PET-OMat-S (machine-learned potential) predicts that HfWO4 [Pmn21] (+2.4% biaxial strain in the (001) plane, other dimensions held) (remark: doubtful: it relaxed to a cell whose proportions differ from the given one's by over 8%) has a strain energy of 21.59 meV/atom and an avg. in-plane stress (+ = tension) of 10.93 GPa.
PET-MAD-S 1.6+D3(BJ) (machine-learned potential) gives ordered InP0.5As0.5 [P-4m2, No. 115] (+0.8% biaxial strain in the (110) plane) a lowest optical-branch frequency at the BZ center (negative for an imaginary mode) of 60.48 cm^-1.
SevenNet-0 (machine-learned potential) predicts that zinc-blende Si0.5Ge0.5 (+1.5% biaxial strain in the (001) plane) has a strain energy of 3.460 meV/atom and an avg. in-plane stress (+ = tension) of 1.679 GPa.
PBE predicts that LuLaF6 [P2/m, No. 10] (+0.8% uniaxial strain along [010]) has a volume per atom of 16 Å³ per atom.